DFT results

formula, symmetry, system, method, remark, result
zinc indium sulfide Zn2In2S5, No. 160, "selenium at the sulfur position (next to 1 Zn), 1 in 20", HSE06+D3(BJ), doubtful: it includes the strain energy of another functional's geometry, substitution energy 0.4 eV
francium selenide Fr2Se, -, "slab cut parallel to the (110) plane, about 15 Å thick, with K for the outermost Fr", HSE06 hybrid DFT, -, calculated smallest direct gap 2.101 eV
AlGa2N2As, No. 6, "neutral arsenic self-interstitial, 24-atom cell, from the pure elements", r2SCAN+D4, -, formation energy 5.2 eV
lanthanum gold sulfide LaAuS2, No. 51, "(001) surface plane, 17.3 Å film", DFT (PBEsol), -, surface energy 0.3 J/m²
zirconium cobalt silicide ZrCoSi3, No. 65, "(100) surface plane, 3.8 Å film", DFT (PBEsol), -, density of states within about 0.2 eV of the Fermi level 0.774 states/eV per atom; spin polarisation near the Fermi level -17.75 %; largest spin moment on one atom 0.522 μB
gamma-GaSe, No. 160, "titanium at the selenium position (site 1 of 2), 1 in 14", r2SCAN+rVV10, -, lattice constant a 3.768 Å; lattice constant c 22.86 Å; mean distance from the doped site to its 3 nearest neighbours 2.672 Å; change in volume per atom -4.470 %
Hf2Ni2Ga intermetallic, No. 127, -, DFT (PBEsol), -, density of states within about 0.2 eV of the Fermi level 0.653 states/eV per atom
lanthanum gallium antimonide La6GaSb2, No. 189, "(10-10) surface plane, 22.1 Å film", HISS, -, density of states within about 0.2 eV of the Fermi level 1.050 states/eV per atom